First-principles data

Crystal  Space group  Functional  Remark  Result
Cd2Zn3SSe4  R3m  Stillinger-Weber (force field)  -  arithmetic mean of the Voigt and Reuss shear moduli 32.46 GPa; Hill Young's modulus EH 83.31 GPa; C11 115.9 GPa; C12 43.48 GPa; C13 37.76 GPa; C33 107.8 GPa
Ge4Te3Se  R3m  PBEsol  -  arithmetic mean of the Voigt and Reuss shear moduli 31.62 GPa; Hill Young's modulus EH 76.60 GPa; C11 99.37 GPa; C12 20.20 GPa; C13 29.11 GPa; C33 54.24 GPa
V5Ir  Cmmm  MACE-MPA-0 (machine-learned potential)  -  arithmetic mean of the Voigt and Reuss shear moduli 75.57 GPa; Hill Young's modulus EH 203.4 GPa; ν (Hill average) 0.345; polycrystalline longitudinal elastic wave velocity vl 5.923 km/s; speed of sound (shear waves, polycrystal) 2.878 km/s; θD from elastic constants 403.8 K
Ca5SSe4  Immm  PET-OMAD-S (machine-learned potential)  -  arithmetic mean of the Voigt and Reuss shear moduli 33.84 GPa; Hill Young's modulus EH 83.12 GPa; ν (Hill average) 0.228; polycrystalline longitudinal elastic wave velocity vl 5.099 km/s; speed of sound (shear waves, polycrystal) 3.026 km/s; θD from elastic constants 342.9 K
Hf4InB2P  P-6m2  MACE-MPA-0 (machine-learned potential)  -  arithmetic mean of the Voigt and Reuss shear moduli 70.37 GPa; Hill Young's modulus EH 177.6 GPa; C11 196.8 GPa; C12 79.32 GPa; C13 83.37 GPa; C33 236.3 GPa
LaAg4In  F-43m  MACE-MPA-0 (machine-learned potential)  -  arithmetic mean of the Voigt and Reuss shear moduli 23.13 GPa; Hill Young's modulus EH 62.52 GPa; C11 91.08 GPa; C12 59.73 GPa; C44 30.02 GPa; ν (Hill average) 0.351
Ti4Si3Ge  Cm  PET-MAD-S 1.6 (machine-learned potential)  -  arithmetic mean of the Voigt and Reuss shear moduli 83.50 GPa; Hill Young's modulus EH 208.0 GPa; highest zone-center phonon frequency of the computed cell 431.7 1/cm; ΔH_mix relative to TiSi (Cmcm) and TiGe (Cmcm) 8.732 meV per atom; ν (Hill average) 0.246; polycrystalline longitudinal elastic wave velocity vl 7.191 km/s
V6CuPd  Pm-3  SevenNet-0 (machine-learned potential)  -  arithmetic mean of the Voigt and Reuss shear moduli 45.37 GPa; Hill Young's modulus EH 125.7 GPa; C11 254.7 GPa; C12 145.4 GPa; C44 40.08 GPa; ν (Hill average) 0.385
BaSrTaNbO7  P1  MACE-MPA-0+D3(BJ) (machine-learned potential)  doubtful: it relaxed to a cell whose proportions differ from the given one's by over 8%  arithmetic mean of the Voigt and Reuss shear moduli 19.14 GPa; Hill Young's modulus EH 51.69 GPa; highest zone-center phonon frequency of the computed cell 853.4 1/cm; ΔH_mix relative to Sr2TaNbO7 (Cm) and Ba2TaNbO7 (Cm) 8.299 meV per atom; ν (Hill average) 0.350; polycrystalline longitudinal elastic wave velocity vl 4.183 km/s
NaCa2TaO5  Immm  MACE-MPA-0 (machine-learned potential)  -  arithmetic mean of the Voigt and Reuss shear moduli 47.18 GPa; Hill Young's modulus EH 124.1 GPa; ν (Hill average) 0.316; polycrystalline longitudinal elastic wave velocity vl 6.144 km/s; speed of sound (shear waves, polycrystal) 3.189 km/s; θD from elastic constants 436.0 K
Na8SeS3  Pm-3m  PBEsol  -  arithmetic mean of the Voigt and Reuss shear moduli 17.70 GPa; Hill Young's modulus EH 44.09 GPa; highest zone-center phonon frequency of the computed cell 249.5 1/cm; ΔH_mix relative to Na2S (Fm-3m) and Na2Se (Fm-3m) 3.251 meV per atom; ν (Hill average) 0.246; polycrystalline longitudinal elastic wave velocity vl 4.985 km/s
TaIr  Pnma  PET-OMat-S (machine-learned potential)  -  arithmetic mean of the Voigt and Reuss shear moduli 100.5 GPa; Hill Young's modulus EH 265.3 GPa; structural energy difference relative to the P4/mmm form -8.26 meV per atom; ν (Hill average) 0.320; polycrystalline longitudinal elastic wave velocity vl 4.488 km/s; speed of sound (shear waves, polycrystal) 2.308 km/s